Simulation summary

Within r2SCAN, Ti2MoAu2 [Cmmm] (remark: elastically unstable) is found to have a density of 11.3 g/cm³.